| Compound | Space group | System | Theory | Remark | Result | measured |
|---|---|---|---|---|---|---|
| Ba4As2S | Fd-3m, no. 227 | - | PBEsol+D3(BJ) | - | energy of formation -1.37 eV per atom | - |
| Ni4Pd4Rh | I4/mmm, no. 139 | - | optPBE-vdW | - | net moment 0.58 μB per atom | - |
| Ir5W4Ta | P4/mmm, no. 123 | (110) facet, 3.9-Å-thick slab | PET-OMat-S (machine-learned potential) | - | surface energy 2.99 J/m² | - |
| TiMo2Ga2 | P4/mbm | (100) surface, 13.3 Å film | MACE-MPA-0 (machine-learned potential) | - | surface energy 2.37 J/m² | - |
| Pt2Ir | P-3m1, no. 164 | (10-10) facet, 21.5-Å-thick slab | MS0 | - | density of states within about 0.2 eV of the Fermi level 1.417 states/eV per atom | - |
| SnHf2Pb3O9 | P3m1, no. 156 | neutral Hf-site vacancy (site 2 of 2), 30-atom supercell, elemental reference states | HSE06 | doubtful: it includes the strain energy of another functional's geometry | defect formation energy 17.27 eV | - |
| Sc3CAs | Cmcm | La substituting for Sc (14-fold site), 8.33% La | vdW-DF-cx | - | density of states within about 0.4 eV of the Fermi level 0.804 states/eV per atom | - |
| GaCuY2 | Fm-3m, no. 225 | - | PBEsol | - | density of states within about 0.2 eV of the Fermi level 0.814 states/eV per atom; mean Fermi velocity 2.361 10⁵ m/s; shear modulus (Hill average) 36.42 GPa; Young's modulus (Hill average) 94.07 GPa; elastic constant C11 112.8 GPa; elastic constant C12 56.35 GPa | - |
| Pd6MnMg | I4mm, no. 107 | (100) facet, 3.9-Å-thick slab | AM05 | - | density of states within about 0.2 eV of the Fermi level 0.734 states/eV per atom; spin polarisation near the Fermi level 9.27 %; largest spin moment on one atom 4.030 μB | - |
| Nb2Ti2C3 | P-1, no. 2 | neutral Ti antisite on the Nb site, 28-atom supercell, elemental reference states | SOGGA11 | doubtful: it includes the strain energy of another functional's geometry | defect formation energy -0.28 eV | - |
| ZrHf2S4Se2 | - | 2D form | r2SCAN+D3(BJ)-ATM | - | electron affinity 5.06 eV | - |
| YMg4Ca5 | P4/mmm, no. 123 | (101) facet, 11.4-Å-thick slab | PET-OMAD-S (machine-learned potential) | - | surface energy 0.63 J/m² | - |
| cesium hexachloroniobate(V) | R-3m, no. 166 | - | LDA | - | theoretical widest gap near the Fermi level 1.937 eV; theoretical gap between filled and empty levels 1.937 eV | - |
| Ce4B3C5 | Pmm2 | - | SevenNet-0 (machine-learned potential) | - | volume 13.1 Å³ per atom | - |
| Sc4Ge2O | I4/mmm, no. 139 | (100) facet, 10.3-Å-thick slab | r²SCAN | - | mean distance to the nearest neighbour 2.422 Å; distance between the film's outermost nuclei 8.674 Å; shortest distance between two atoms 2.075 Å | - |
| Mn3Nb6O11 | P-3m1, no. 164 | neutral interstitial Nb, 40-atom supercell, elemental reference states | r²SCAN | not the ground state | defect formation energy 2.70 eV | - |
| AlLiSi2O6 | C222, no. 21 | Ge incorporated on the Al sublattice, 1 in every 4 substituted | PBEsol | - | substitution energy 5.85 eV | - |
| Sn3Zn3Zr2 | Pmmm, no. 47 | - | r²SCAN | - | lattice constant a 4.363 Å; lattice constant b 4.308 Å; lattice constant c 8.376 Å; density 7.750 g/cm³; mean distance to the nearest neighbour 2.959 Å; mean distance from Sn to its 12 nearest neighbours 3.046 Å | - |
| Ni3CoRu2 | P3m1, no. 156 | (11-20) facet, 3.9-Å-thick slab | PBEsol | - | net moment 0.57 μB per atom | - |
| ordered Ge2.5Si1.5C | Imm2, no. 44 | - | PET-OMAD-S (machine-learned potential) | - | bulk modulus 104 GPa | - |
| CoSi4 | P3121 | neutral Co vacancy, 30-atom cell | HSE06 | doubtful: the average over energy may be far from the value at the Fermi level itself, and can even change the other way | density of states within about 0.4 eV of the Fermi level 0.218 states/eV per atom | - |
| V2HfSr3O9 | P-3m1, no. 164 | Cr incorporated on the vanadium sublattice, 1 in every 4 substituted | HSE06 | - | density of states within about 0.4 eV of the Fermi level 0.001 states/eV per atom; net spin moment of the cell 5 μB; largest spin moment on one atom 2.481 μB | - |
| AlNi2P | P21/c, no. 14 | (010) facet, 10.9-Å-thick slab | r²SCAN | - | work function 4.78 eV | - |
| MoKPO5Cl | P4/nmm, no. 129 | (100) facet, 6.4-Å-thick slab | r2SCAN+rVV10 | - | surface energy 0.29 J/m² | - |
| GaInAg2Te4 | I-42m, no. 121 | (100) facet, 6.3-Å-thick slab | PBEsol | - | electron affinity 3.94 eV | - |
| BiAgLa2 | P4/mmm, no. 123 | neutral Bi-site vacancy, 32-atom supercell, elemental reference states | PBEsol | - | defect formation energy 2.77 eV | - |
| Co4Mg2As3P | Amm2, no. 38 | - | PBEsol | - | energy of mixing from MgCo2P2 and MgCo2As2 in the I4/mmm structure 7.463 meV/atom; Poisson's ratio (Hill average) 0.365; longitudinal speed of sound in a polycrystal 5.298 km/s; transverse speed of sound in a polycrystal 2.441 km/s; elastic Debye temperature 338.0 K | - |
| MoWS3Se | - | vanadium incorporated on the W sublattice in a sheet, 1 in every 6 substituted | WC | - | theoretical widest gap near the Fermi level 1.683 eV; theoretical gap between filled and empty levels 0.000 eV | - |
| AlRuBa2O6 | R-3m, no. 166 | neutral Al-site vacancy (site 1 of 2), periodic cell with 40 atoms | PBEsol | not the ground state | net spin moment of the cell 8.987 μB; largest spin moment on one atom 1.470 μB | - |
| InPS2Se2 | C2, no. 5 | (100) facet, 11.8-Å-thick slab | LDA | - | ionization potential 5.92 eV | - |
| magnesium germanium phosphide | I-42d, no. 122 | Bi incorporated on the P sublattice, x_Bi = 12.5% | HSE06 | - | theoretical widest gap near the Fermi level 1.685 eV; theoretical gap between filled and empty levels 1.685 eV | undoped MgGeP2 (sphalerite, F-43m): band gap = 2.0 eV |
| LiW15 | R-3m | close pair | PBEsol | doubtful | interaction energy of the pair (negative for attraction) 0.213 eV | - |